DFT results

| crystal | case | theory | remark | molecular adsorption energy, E(surface + molecule) − E(surface) − E(molecule) [eV] |
|---|---|---|---|---|
| amorphous Si3N4 with 4.3 NH2 and 4.3 NH per nm² | tetrakis(dimethylamido)hafnium adsorbed on a full inhibitor layer of methanesulfonic acid (bound by MeSO3H + NH2* → CH3SO3* + NH3; 3.4 per nm²), 1.16 nm² cell | optB88-vdW//r2SCAN+rVV10 | not checked against measurements; one patch of a glass that a learned potential made; the slab has a lower form | -1.02 |
| bare tungsten(110) | tetrakis(dimethylamido)hafnium adsorbed on a full inhibitor layer of trimethylamine (bound by NMe3 → C3H8N* + ½ H2; 3.4 per nm²), 1.48 nm² cell | optB88-vdW//r2SCAN+rVV10 | not checked against measurements | -0.86 |